Computed values

PBEsol gives Bi6O8S [R-3] a cell parameter a of 6.744 angstrom, a c lattice constant of 20.00 angstrom, a crystallographic density D$_x$ of 8.941 g cm⁻³, an average nearest-neighbor distance of 2.210 angstrom and an average nearest-neighbor distance around Bi (CN = 5) of 2.349 angstrom.
PET-OMAD-S (machine-learned potential) predicts that La$_2$LuZr$_3$Ga$_4$ [#21] has an atomic volume of 23.4 A^3/atom.